{"compound": "hexagonal Zr32WAl15C16", "space_group": "P6_3/mmc", "method": "r2SCAN meta-GGA", "volume [Å³/atom]": 17}
{"compound": "cubic KBaGaTeO6", "space_group": "F-43m", "method": "r2SCAN meta-GGA", "volume [Å³/atom]": 12}
{"compound": "rhombohedral GaCrV2O6", "space_group": "R3", "method": "HSE06 hybrid DFT", "volume [Å³/atom]": 10}
{"compound": "hexagonal Ca2NiCuAs2", "space_group": "P-6m2", "method": "BEEF-vdW", "volume [Å³/atom]": 20}